According to optB88-vdW//rev-vdW-DF2, the elementary step *SiH3F → *SiH3 + *F on tetragonal-phase MoSi2(110) with mixed Mo/Si termination (remark: the same calculation in rev-vdW-DF2 missed its lab check; it probably has a faster way to split) has an activation barrier from the adsorbed reactant of 0.59 eV and an energy of the transition state relative to the gas-phase reactant of -0.62 eV.

At the rev-vdW-DF2 level, Ir–CO bond cleavage in adsorbed Ir(CO), giving Ir* + CO*, on Ir(111) (remark: this method missed its lab check) shows an activation barrier from the adsorbed reactant of 0.48 eV.

According to RPBE//rev-vdW-DF2, dissociation of adsorbed AlF2I into adsorbed AlF2 and an adsorbed I atom on Al-terminated γ-TiAl(110) has an activation barrier from the adsorbed reactant of 0.23 eV and an energy of the transition state relative to the gas-phase reactant of -1.36 eV.

At the RPBE//rev-vdW-DF2 level, the reaction Ti(CH3CH(CH3)O)(NH3)* → Ti(CH3CH(CH3)O)(NH2)* + H* on N/Ti-terminated TiN(100) (remark: the barrier may be too low, as DFT didn't follow the whole path) shows an activation barrier from the adsorbed reactant of 0.39 eV.